Computed values

Within MACE-MPA-0 (machine-learned potential), the (001) V10Mo surface in #12 (16.8 Å thick film) is found to have a surface energy per unit area of 3.0 J/m².
The (10-11) surface of Ti7Ni6 in R-3m (4.1 Å film) was studied in SevenNet-l3i5 (machine-learned potential), where its surface energy per unit area equals 1.5 J/m².
Within PET-OMAD-S (machine-learned potential), the (110) ordered Mg0.5Zn0.5S surface in #122 (7.8 Å thick film) is found to have a surface energy per unit area of 0.5 J/m².
the (001) MgIrO4 surface in #14 (5.0 Å thick film) was studied in SG4 (remark: doubtful: it includes the strain energy of another functional's geometry), where its surface energy per unit area equals 1.2 J/m².
Within DFT-r2SCAN, the (100) copper(II) cyanamide surface in #63 (7.4 Å thick film) is found to have a surface energy per unit area of 0.8 J/m².
Within HSEsol, the (100) SrCa2Ga2 surface in #139 (9.7 Å thick film) (remark: doubtful: it includes the strain energy of another functional's geometry) is found to have a surface energy per unit area of 0.5 J/m².
Within DFT-r2SCAN, the (110) double perovskite Ba2CdTeO6 surface (11.8 Å thick film) is found to have a surface energy per unit area of 1.1 J/m².
the (100) HfW2TiO8 surface in #44 (10.1 Å thick film) was studied in DFT-PBEsol, where its surface energy per unit area equals 0.9 J/m².
Within PET-MAD-S 1.6 (machine-learned potential), the (100) surface of SrS3 in P-421m (6.7 Å film) is found to have a surface energy per unit area of 0.3 J/m².
Within DFT-HSE06, the (110) In2PBi surface in #122 (4.5 Å thick film) (remark: doubtful: it includes the strain energy of another functional's geometry) is found to have a surface energy per unit area of 0.3 J/m².
Within DFT-r2SCAN, the (0001) surface of Ba3CrN3 in P63/m (13.5 Å film) is found to have a surface energy per unit area of 0.6 J/m².
The (100) surface of RaCd2P2 in I4/mmm (8.5 Å film) was studied in sX-LDA (remark: doubtful: it includes the strain energy of another functional's geometry), where its surface energy per unit area equals 0.8 J/m².